Simulation summary

r2SCAN+rVV10 predicts that Cd2Mg2TeSe3 (C2, no. 5) (calculated at 300 K) has a median free path ℓ of the phonons that carry heat of 130 nm, a v_median of heat-carrying phonons of 1.9 km s⁻¹ and a median heat-carrier lifetime of 59 ps. r²SCAN predicts that Cu2O3 (Fdd2, no. 43) (calculated at 600 K) has a median free path ℓ of the phonons that carry heat of 36 nm, a v_median of heat-carrying phonons of 3.3 km s⁻¹ and a median heat-carrier lifetime of 9.4 ps. r2SCAN+rVV10 gives Ba4TiP4 (P-43n) (at 300 K) a median free path ℓ of the phonons that carry heat of 120 nm, a v_median of heat-carrying phonons of 2.0 km s⁻¹ and a median heat-carrier lifetime of 47 ps. r²SCAN gives MgNa4Ge2Se6 (C2, no. 5) (calculated at 300 K) a median free path ℓ of the phonons that carry heat of 13 nm, a v_median of heat-carrying phonons of 2.0 km s⁻¹ and a median heat-carrier lifetime of 5.9 ps. r²SCAN predicts that BaCuCrSe3 (P21/m) (at 300 K) has a median free path ℓ of the phonons that carry heat of 34 nm, a v_median of heat-carrying phonons of 2.1 km s⁻¹ and a median heat-carrier lifetime of 16 ps. r²SCAN predicts that WZrBaO6 (P-31c, no. 163) (calculated at 300 K) has a median free path ℓ of the phonons that carry heat of 10 nm, a v_median of heat-carrying phonons of 2.1 km s⁻¹ and a median heat-carrier lifetime of 5.0 ps. r2SCAN+rVV10 gives InYSe3 (R3m, no. 160) (calculated at 300 K) a median free path ℓ of the phonons that carry heat of 49 nm, a v_median of heat-carrying phonons of 1.7 km s⁻¹ and a median heat-carrier lifetime of 24 ps. r²SCAN predicts that GaInZn2O5 (P6_3/mmc, no. 194) (calculated at 600 K) has a median free path ℓ of the phonons that carry heat of 47 nm, a v_median of heat-carrying phonons of 2.8 km s⁻¹ and a median heat-carrier lifetime of 15 ps. r²SCAN predicts that PbCs (I4_1/acd, no. 142) (calculated at 300 K) has a median free path ℓ of the phonons that carry heat of 13 nm, a v_median of heat-carrying phonons of 0.99 km s⁻¹ and a median heat-carrier lifetime of 13 ps. r2SCAN+U predicts that MnP2O7 (P-1, no. 2) (calculated at 600 K) has a median free path ℓ of the phonons that carry heat of 9.0 nm, a v_median of heat-carrying phonons of 3.6 km s⁻¹ and a median heat-carrier lifetime of 2.6 ps. r2SCAN+U predicts that CrMnGeO6 (P4_2nm, no. 102) (calculated at 300 K) has a median free path ℓ of the phonons that carry heat of 61 nm, a v_median of heat-carrying phonons of 4.7 km s⁻¹ and a median heat-carrier lifetime of 11 ps. r2SCAN+U gives Sr6ScCrB6O18 (R-3, no. 148) (calculated at 300 K) a median free path ℓ of the phonons that carry heat of 25 nm, a v_median of heat-carrying phonons of 3.3 km s⁻¹ and a median heat-carrier lifetime of 7.2 ps. r²SCAN predicts that InGeIrO6 (P-31c, no. 163) (calculated at 600 K) has a median free path ℓ of the phonons that carry heat of 27 nm, a v_median of heat-carrying phonons of 2.9 km s⁻¹ and a median heat-carrier lifetime of 8.9 ps. r2SCAN+U predicts that CoTeO3 (Pnma) (at 600 K) has a median free path ℓ of the phonons that carry heat of 7.7 nm, a v_median of heat-carrying phonons of 2.6 km s⁻¹ and a median heat-carrier lifetime of 2.5 ps. r2SCAN+U predicts that FeNi2SbO6 (R3, no. 146) (calculated at 300 K) has a median free path ℓ of the phonons that carry heat of 76 nm, a v_median of heat-carrying phonons of 3.7 km s⁻¹ and a median heat-carrier lifetime of 18 ps. r²SCAN gives double half-Heusler InNi2Ti2Sb (calculated at 300 K) a median free path ℓ of the phonons that carry heat of 99 nm, a v_median of heat-carrying phonons of 2.9 km s⁻¹ and a median heat-carrier lifetime of 31 ps.